DFT results

crystal & space group & system & functional & remark & result \\
\hline
cubic cadmium(II) telluride & - & sodium interstitial, growth conditions chosen to minimise the dopant's formation energy, Na chemical potential -1.19 eV referenced to the element & r2SCAN+rVV10 with HSE06 band edges + a hydrogenic model with r2SCAN's band mass & a lower state may be missing; not checked against measurements & E$_{form}$ at the VBM (q = 0) 0.92 eV \\
single antimony adatom at an A-type step, with its square microfacet, on Os(0001) & - & - & transition-state theory on RPBE with r2SCAN+rVV10's prefactor & the same calculation in r2SCAN+rVV10 missed its lab check on barriers & single-path rate of adatom descent at the step via the hopping mechanism at 25 °C 9.5e+09 s⁻¹; single-path rate of adatom descent at the step via the hopping mechanism at 100 °C 2.7e+10 s⁻¹ \\
Sb2Te3 & - & recoiling Te atom, tetradymite structure, bonded to 3 Sb, 140-atom cell at 0 K, at r2SCAN+rVV10's lattice, kicked about 3° off the line of one of its bonds, towards that neighbour, 3° from pointing at a bonded neighbour, 53° from the c axis, on a line that passes 0.2 Å from the Sb atom 3.0 Å ahead, one trajectory after a recoil of 35.7 eV & r2SCAN molecular dynamics & - & PE at 77.41 fs, referenced to the perfect lattice 14.59 eV; PE at 116.74 fs, referenced to the perfect lattice 8.15 eV; PE at 174.71 fs, referenced to the perfect lattice 13.11 eV; PE at 260.64 fs, referenced to the perfect lattice 16.68 eV; PE at 394.69 fs, referenced to the perfect lattice 15.37 eV; PE at 589.69 fs, referenced to the perfect lattice 13.90 eV \\
Si$_{2}$Cl$_{6}$ adsorbed on hydroxylated β-Ga$_{2}$O$_{3}$(010) with 5.8 terminal OH and 5.8 bridging OH per nm² & - & coverage 0.73 per nm², reacted: split into Si2Cl5 (on O) and Cl (on Ga), 1 Si-Cl bond opened & HSE06-D3//r2SCAN+rVV10 & not checked against measurements; other products may be lower & reactive adsorption energy relative to the gas-phase molecule (negative = exothermic) -2.15 eV \\
wurtzite AlN & P63mc & Be on Al's site next to Be on Al's site, charge -1, spin 1/2, about Cs symmetry, nucleus: Be with 3 N at 1.71 to 1.73 Å, part of the defect, 2.6 Å from the atom with the most spin & DFT-HSE06 & - & isotropic hyperfine coupling constant for ⁹Be 1.54 MHz; ⁹Be anisotropic hyperfine parameter b (A∥ = a + 2b) -0.67 MHz; ⁹Be nuclear quadrupolar coupling constant C$_{Q}$ 2.01 MHz; η 0.09; spin-up minus spin-down electron count in the atom's Voronoi cell 0.013 electrons; s contribution to the site's PAW-sphere spin magnetisation -0.001 electrons \\
(0001)-oriented α-Al$_{2}$O$_{3}$ with a bare surface & - & band of the rock of CH3 bonded to Si (the highest in wavenumber of 4 such; 3 modes per cell) at the reacting site after the step SiMe3Cl → SiMe3* + Cl*, in-plane cell area of 1.4 nm² & rev-vdW-DF2 & not checked against measurements; other bonds also changed, which the equation doesn't show; the product may have lower forms & I$_{IR}$ per cell (E ⊥ surface) 49 km/mol \\
wurtzite gallium mononitride & - & defect pair of oxygen replacing nitrogen and lithium replacing gallium, charge 0, spin 1/2, about Cs symmetry, nucleus: N with 3 Ga at 1.94 Å, with the most spin & DFT-HSE06 & - & smallest-magnitude principal value of the ¹⁴N hyperfine tensor -7.55 MHz; ¹⁴N A-tensor eigenvalue of intermediate magnitude -7.55 MHz; A(¹⁴N) principal value (largest in magnitude) 101 MHz; core polarisation term of the ¹⁴N isotropic HFCC -36.7 MHz \\
the transition state of the gas-phase reaction MoCp2 + Si(OH)2(OSiH3)2 → MoH(OSi(OH)(OSiH3)2)Cp2 & - & singlet path; second reactant: a molecular model of a geminal silanol; surface modeled: silica & ωB97X-D3(BJ) & - & imaginary-mode wavenumber (magnitude) 1300 cm^-1; total Hirshfeld charge of the reactant 1 fragment 0.23 e \\
P-4m2 GaAlAs$_{2}$ with 6.8×10²⁰ Si atoms/cm³ occupying 3.12% of the As positions & - & ordered alloy phase, periodic dopants in the neutral charge state, undoped r2SCAN lattice vectors, spin-orbit effects omitted & DFT-r2SCAN & the same calculation in HSE06 missed its lab check & m$_{opt}$,c of the pristine host under rigid-band hole doping to the same carrier concentration 0.482 mₑ; rigid-band in-plane (⊥ c) optical effective mass of the undoped host at the same hole density 0.485 mₑ \\
hydroxylated anatase TiO2(001), with 4.7 terminal OH per nm² & - & surface Ti atom (bonded to 4 O, and to O of the adsorbate; 1.5 Å below the adsorbate-free surface's top heavy atom) beside reacted acetone (turned into C3H7O2 (with OH from the slab, on Ti)), coverage 0.78 per nm² & HSE06 ΔSCF on r2SCAN+rVV10 geometries & the real surface's full reconstruction is left out; other products may be lower; less sure for a transition metal in a compound & titanium 2p3/2 core-electron binding energy shift (ΔCEBE) from the same level in the substrate -0.47 eV \\
SiO$_{2}$ in a low-density amorphous state & - & reaction Si-O + NH3 → Si-NH2 + H-O of one molecule with one Si-O bond, average of 3 typical bonds & rev-vdW-DF2 on r2SCAN+rVV10 geometries & the same calculation in r2SCAN+rVV10 missed its lab check on reaction energies; the glass is a bond-switching model & E(product) − E(empty glass) − E(free molecule) 0.89 eV \\
clean InN(0001)-2×2 with In adatoms & - & reaction Si2H6(g) → SiH3* + SiH3* (dissociative adsorption; SiH3 goes to the In adatom and SiH3 to the In rest atom) at an adatom and the nearest rest atom (bare In and bare In), 1.30 nm² cell & rev-vdW-DF2//r2SCAN+rVV10 & not checked against measurements; its electronic state is in doubt; the surface has already gained unpaired spins & E$_{ads}$ of the unreacted molecule (negative = bound) -0.49 eV \\
β-Si$_{3}$N$_{4}$(0001) surface with 6.0 NH$_{2}$/nm² and 6.0 NH/nm² & - & reaction N-H* + B(NMe2)3 → N-B(NMe2)2* + HNMe2 (first ligand exchange), in-plane supercell area of 1.50 nm² & r2SCAN+rVV10 & - & new B-N bond length in the product 1.44 Å \\
N-covered Al(100) at a coverage of 9.4 N atoms/nm², starting from the clean surface & - & surface area of 1.27 nm² per cell & r2SCAN+rVV10 & a rebuilt layer, which a real surface needn't reach & mean Bader charge of added N bonded to 3 Al -2.45 e; average N–Al bond length of added N bonded to 3 Al 1.818 Å \\
clean Ni(111) & - & C atom (in C2H6N; bonded to 3 H and N; one of 2 alike) of the adsorbed product of the step Ti(NMe2)4 → Ti(NMe2)3* + NMe2*, adsorbed at a surface density of 1.20 × 10¹⁴ per cm² & r2SCAN ΔSCF on r2SCAN+rVV10 geometries & not checked against measurements; the product may have lower forms & core-level C 1s binding-energy shift (relative to C bonded to 3 H and N in gaseous Ti(NMe2)4, a mean over 8 such atoms, after adding the adsorbate-free surface's work function) -0.83 eV; initial-state part of the C 1s shift (relative to C bonded to 3 H and N in gaseous Ti(NMe2)4, a mean over 8 such atoms, after adding the adsorbate-free surface's work function) 1.47 eV; final-state (screening) part of the C 1s shift (relative to C bonded to 3 H and N in gaseous Ti(NMe2)4, a mean over 8 such atoms, after adding the adsorbate-free surface's work function) -2.30 eV \\
free-standing (101) slab of polar orthorhombic (Pca21) HfO$_{2}$ with 8 cation layers & - & polar c axis, -1.5% in-plane biaxial strain, unpassivated & PBEsol on r2SCAN+rVV10 geometries & not checked against measurements & energy of the equally strained parent crystal relative to the unstrained bulk monoclinic (P21/c) phase 79.7 meV per cation \\